- zinc-blende CdS (space group F-43m), Cu on Cd's site: HSE06 hybrid DFT nearest-neighbour distance d_NN of Cu (neighbour: S), charge 0 2.33 Å, Cu dopant offset from the lattice site at q = 0 0.05 Å, nearest-neighbour distance d_NN of Cu (neighbour: S), charge -1 2.36 Å, Cu dopant offset from the lattice site at q = -1 0.01 Å